DFT results

* tetragonal Ta8Ge (I4/mmm): HSE06 volume per atom 17.7 Å³/atom